Simulation summary

According to PW91, δ-molybdenum mononitride (space group P6_3mc) (at 10 GPa, started as P63mc) (remark: doubtful: it includes the strain energy of another functional's geometry) has a ΔH relative to the NiAs structure type of -10.67 meV/atom. At the PBE level, PbGe (space group P63mc) (at 4.5 GPa) (remark: doubtful) shows a ΔH relative to the NiAs structure type of 111.8 meV/atom.